Calculations on the (001) surface of V4Rh [C2/m] (7.9 Å film) with PBEsol yield a calculated band gap Eg of 0.0 eV.

Calculations on LaV6Sn6 [P6/mmm] with BLYP yield a calculated band gap Eg of 0.0 eV.

With r²SCAN, we obtain for the (001) surface plane of Au1 Ba4 Pd1 [C2/c] (6.4 Å film) a calculated band gap Eg of 0.0 eV.

Calculations on Cd2 Mg1 Se3 [C2] with PBEsol yield a calculated band gap Eg of 0.5 eV.

Calculations on the (100) surface plane of La1 Pd1 Ru1 Si2 [I-4m2] (8.2 Å film) with HSE06 yield a calculated band gap Eg of 0.0 eV.

With HSE06, we obtain for the (11-20) surface plane of Al4 Co2 Pt1 Ru1 [R-3m] (8.3 Å film) a calculated band gap Eg of 0.0 eV.

Calculations on the (10-10) surface plane of Cu2 Rh1 Sc3 [P-3m1] (7.8 Å film) with PBEsol yield a calculated band gap Eg of 0.0 eV.

Calculations on Cl5 Cs1 Ni1 Rb1 [Imm2] with HSE06 yield a calculated band gap Eg of 1.8 eV.

Calculations on the (001) surface plane of Ge3 Y2 [Immm] (4.2 Å film) with HSE06 yield a calculated band gap Eg of 0.0 eV.

With HSE06, we obtain for the (100) surface of Co2NiAgAl4 [Cmmm] (15.1 Å film) a calculated band gap Eg of 0.0 eV.

With HSE06, we obtain for the (010) surface plane of Ag1 Co1 La2 [P2_1/m] (11.1 Å film) a calculated band gap Eg of 0.0 eV.

Calculations on Li4 O5 Se1 [C2/c] with TASK yield a calculated band gap Eg of 4.5 eV.

Calculations on a (100)-oriented film of C4 Ta1 V5 (about 12 Å thick (on the ordered crystal's own axes), with W for the outermost V) with WC yield a calculated band gap Eg of 0.0 eV.

Calculations on a (100)-oriented film of Cd1 Mg1 O6 Zn4 (about 13 Å thick ({001} on the underlying tetragonal axes), with Ni for the outermost Zn) with r²SCAN yield a calculated band gap Eg of 0.9 eV.

With HSE06, we obtain for Ag1 Br2 Cl2 Cs2 Li1 [Pmm2] a calculated band gap Eg of 3.8 eV.

With r²SCAN, we obtain for Fe1 Ru3 Zn12 [Amm2] a calculated band gap Eg of 0.0 eV.

With HSE06, we obtain for the (101) surface plane of Ca1 Co1 Sb2 [P4/nmm] (7.8 Å film) a calculated band gap Eg of 0.0 eV.

With SOGGA11, we obtain for In6 N2 P1 Ti6 [C2/m] a calculated band gap Eg of 0.0 eV.

With HSEsol, we obtain for the (100) surface of ThZn4 [I4/mmm] (8.4 Å film) a calculated band gap Eg of 0.0 eV.

With r²SCAN, we obtain for a (100) film of Pt8Al (about 8 Å thick ({110} on the underlying cubic axes), with Ni for the outermost Pt) a calculated band gap Eg of 0.0 eV.

Calculations on Cu1 O2 Pd1 [R-3m] with HSE06 yield a calculated band gap Eg of 0.0 eV.

With HSE06, we obtain for Fe3InSn2 [Cmmm] (remark: not the ground state) a calculated band gap Eg of 0.0 eV.

With rev-vdW-DF2, we obtain for a sheet of Nb2Te [P4/nmm] (1 layer) a calculated band gap Eg of 0.0 eV.

With r²SCAN, we obtain for K1 S2 Ti1 [R3m] a calculated band gap Eg of 0.0 eV.

With HSE06, we obtain for Cs2SnCl4Br2 [I4/mmm] a calculated band gap Eg of 3.5 eV.

Calculations on the (100) surface of YCo2Ga2 [I4/mmm] (6.0 Å film) with HSEsol yield a calculated band gap Eg of 0.0 eV.

With LDA, we obtain for Ti4Ir2Co [R-3m] a calculated band gap Eg of 0.0 eV.

Calculations on RhSb [Pnma] with PBEsol yield a calculated band gap Eg of 0.0 eV.

With HSE06, we obtain for Ru1 Sn8 [P-62m] a calculated band gap Eg of 0.0 eV.

With HSE06, we obtain for the (110) surface plane of Al5 Cu1 Mn4 [P4/mmm] (3.9 Å film) a calculated band gap Eg of 0.0 eV.

With HSE06, we obtain for Al4 P1 Sb3 [Cm] a calculated band gap Eg of 0.9 eV.

Calculations on Au1 Ga1 Se2 [P4_2/m] with HSEsol yield a calculated band gap Eg of 3.3 eV.